According to HSE, K3ScH4F2 (space group P-1) has a mean nearest-neighbor distance dNN(H) of 2.010 Å.